Computed values

amorphous In-Ga-Zn oxide (In:Ga:Zn = 3:1:1), In atom (bonded to 5 O; to 6 O without the defect; 2.68 Å from the defect) at an O vacancy (charge +2; the missing O was bonded to 2 In and 2 Zn; nearest metals Zn at 2.2 Å, In at 2.5 Å, Zn at 2.6 Å, In at 2.7 Å and Zn at 3.6 Å) by DFT-r2SCAN (remark: not checked against measurements; a learned potential made the glass; without the cell's charged background, about 0.2 eV higher per unit of positive charge; with the core hole its sign may differ) => In 1s binding energy shift without final-state effects, relative to the In average in the defect-free film 0.24 eV, initial-state In 1s core-level binding energy shift relative to the same atom in the defect-free structure 0.16 eV
a-InGaZnO (In:Ga:Zn = 2:1:1), In atom (bonded to 5 O; 3.54 Å from the defect) at an O vacancy with one H 2.6 Å away (charge -1; as H on metal; the missing O was bonded to 2 In and 2 Zn; the metals nearest to the vacant site are Zn at 1.6 Å, In at 1.9 Å, In at 2.1 Å, Zn at 2.5 Å and Zn at 3.5 Å) by DFT-r2SCAN (remark: not checked against measurements; a learned potential made the glass; metals trap two of the electrons, and in HSE06 such forms are almost never as stable as charge +1; without the cell's charged background, about 0.2 eV higher per unit of positive charge; with the core hole its sign may differ) => In 1s binding energy shift without final-state effects, relative to the In average in the defect-free film 0.28 eV, initial-state In 1s core-level binding energy shift relative to the same atom in the defect-free structure -0.05 eV
amorphous In-Ga-O with In:Ga = 3:1, In atom (neighbours O at 2.04, 2.15, 2.17, 2.21 and 2.27 Å; nearest metal Ga at 2.97 Å; 2.4 Å from the defect) at an O vacancy (charge +2; the missing O was bonded to 2 In and 1 Ga; nearest metals In at 2.3 Å, Ga at 2.3 Å, In at 2.4 Å, Ga at 3.2 Å and In at 3.4 Å) by DFT-r2SCAN (remark: not checked against measurements; a learned potential made the glass; includes a lasting rearrangement of the glass; without the cell's charged background, about 0.2 eV higher per unit of positive charge; with the core hole its sign may differ) => In 1s binding energy shift without final-state effects, relative to the In average in the defect-free film 0.69 eV, initial-state In 1s core-level binding energy shift relative to the same atom in the defect-free structure 0.59 eV
amorphous In-Zn oxide (In:Zn = 5:1), In atom (bonded to 6 O; to 5 O without the defect; 3.84 Å from the defect) at an O vacancy holding one H (charge -1; as H on metal; the missing O was bonded to 3 In; nearest metals In at 1.7 Å, In at 2.0 Å, In at 2.3 Å, In at 2.9 Å and Zn at 3.4 Å) by DFT-r2SCAN (remark: not checked against measurements; a learned potential made the glass; the structure isn't a minimum in HSE06; it may ionize in a larger cell; metals trap two of the electrons, and in HSE06 such forms are almost never as stable as charge +1; without the cell's charged background, about 0.2 eV higher per unit of positive charge; with the core hole its sign may differ) => In 1s binding energy shift without final-state effects, relative to the In average in the defect-free film -0.04 eV, initial-state In 1s core-level binding energy shift relative to the same atom in the defect-free structure -0.31 eV
amorphous In-Ga-Zn oxide (In:Ga:Zn = 1:3:6), In atom (bonded to 5 O; 3.57 Å from the defect) at an O vacancy holding one H (charge -1; as H on metal; the missing O was bonded to 3 In and 1 Zn; nearest metals In at 2.1 Å, Zn at 2.3 Å, In at 2.4 Å, In at 2.4 Å and In at 3.1 Å) by DFT-r2SCAN (remark: not checked against measurements; a learned potential made the glass; it may ionize in a larger cell; metals trap two of the electrons, and in HSE06 such forms are almost never as stable as charge +1; without the cell's charged background, about 0.2 eV higher per unit of positive charge; with the core hole its sign may differ) => In 1s binding energy shift without final-state effects, relative to the In average in the defect-free film -0.23 eV, initial-state In 1s core-level binding energy shift relative to the same atom in the defect-free structure -0.12 eV
amorphous form of InGaZnO4, In atom (bonded to 6 O; 3.74 Å from the defect) at an O vacancy holding one H (charge -1; as H on metal; the missing O was bonded to 3 In and 1 Zn; nearest metals In at 2.1 Å, In at 2.1 Å, In at 2.4 Å, Zn at 2.4 Å and Zn at 3.0 Å) by DFT-r2SCAN (remark: not checked against measurements; a learned potential made the glass; it may ionize in a larger cell; metals trap two of the electrons, and in HSE06 such forms are almost never as stable as charge +1; without the cell's charged background, about 0.2 eV higher per unit of positive charge; with the core hole its sign may differ) => In 1s binding energy shift without final-state effects, relative to the In average in the defect-free film 0.28 eV, initial-state In 1s core-level binding energy shift relative to the same atom in the defect-free structure -0.03 eV
a-InGaZnO (In:Ga:Zn = 3:2:1), In atom (bonded to 5 O; 3.03 Å from the defect) at interstitial H (charge -1; as a hydroxyl; nearest metals In at 2.5 Å, In at 2.6 Å, Ga at 2.6 Å, In at 2.6 Å and In at 2.8 Å) by DFT-r2SCAN (remark: not checked against measurements; a learned potential made the glass; it may ionize in a larger cell; metals trap two of the electrons, and in HSE06 such forms are almost never as stable as charge +1; without the cell's charged background, about 0.2 eV higher per unit of positive charge; with the core hole its sign may differ) => In 1s binding energy shift without final-state effects, relative to the In average in the defect-free film 0.01 eV, initial-state In 1s core-level binding energy shift relative to the same atom in the defect-free structure 0.06 eV
amorphous In-Ga-O with In:Ga = 1:1, In atom (bonded to 5 O; 3.84 Å from the defect) (the higher in shift of 2 such) at an O vacancy holding one H (charge +1; as H on metal; the missing O was bonded to 1 In and 2 Ga; nearest metals Ga at 1.6 Å, In at 2.1 Å, Ga at 2.1 Å, In at 3.5 Å and Ga at 3.7 Å) by DFT-r2SCAN (remark: not checked against measurements; a learned potential made the glass; without the cell's charged background, about 0.2 eV higher per unit of positive charge; with the core hole its sign may differ) => In 1s binding energy shift without final-state effects, relative to the In average in the defect-free film -0.02 eV, initial-state In 1s core-level binding energy shift relative to the same atom in the defect-free structure -0.01 eV
amorphous In-Ga-O with In:Ga = 1:2, In atom (bonded to 5 O and 1 H; to 6 O without the defect; 2.11 Å from the defect) at interstitial H (charge -1; as H on metal; nearest metals Ga at 1.7 Å, In at 2.1 Å, Ga at 2.5 Å, Ga at 3.1 Å and Ga at 3.4 Å) by DFT-r2SCAN (remark: not checked against measurements; a learned potential made the glass; usually not the lowest form at this charge; without the cell's charged background, about 0.2 eV higher per unit of positive charge; with the core hole its sign may differ) => In 1s binding energy shift without final-state effects, relative to the In average in the defect-free film 0.36 eV, initial-state In 1s core-level binding energy shift relative to the same atom in the defect-free structure 0.18 eV
amorphous In-Zn oxide (In:Zn = 2:1), In atom (neighbours O at 2.09, 2.09, 2.18, 2.19, 2.27 and 2.55 Å; nearest metal In at 3.28 Å), defect-free, quenched sample 7 by DFT-r2SCAN (remark: not checked against measurements; a learned potential made the glass) => In 1s binding energy shift without final-state effects, relative to the In average in the defect-free film -0.06 eV
amorphous In2O3, In atom (bonded to 5 O and 1 H; to 6 O without the defect; 2.28 Å from the defect) at an O vacancy holding one H (charge +1; as H on metal; the missing O was bonded to 4 In; nearest metals In at 2.2 Å, In at 2.3 Å, In at 2.3 Å, In at 2.6 Å and In at 3.9 Å) by DFT-r2SCAN (remark: not checked against measurements; a learned potential made the glass; without the cell's charged background, about 0.2 eV higher per unit of positive charge; with the core hole its sign may differ) => In 1s binding energy shift without final-state effects, relative to the In average in the defect-free film 0.47 eV, initial-state In 1s core-level binding energy shift relative to the same atom in the defect-free structure 0.34 eV
amorphous In-Zn-O with In:Zn = 1:2, In atom (bonded to 5 O; 3.49 Å from the defect) at an O vacancy holding one H (charge -1; as H on metal; the missing O was bonded to 2 In and 2 Zn; nearest metals Zn at 1.9 Å, In at 2.1 Å, Zn at 2.4 Å, In at 2.5 Å and Zn at 2.9 Å) by DFT-r2SCAN (remark: not checked against measurements; a learned potential made the glass; it may ionize in a larger cell; metals trap two of the electrons, and in HSE06 such forms are almost never as stable as charge +1; includes a lasting rearrangement of the glass; without the cell's charged background, about 0.2 eV higher per unit of positive charge; with the core hole its sign may differ) => In 1s binding energy shift without final-state effects, relative to the In average in the defect-free film 0.07 eV, initial-state In 1s core-level binding energy shift relative to the same atom in the defect-free structure 0.12 eV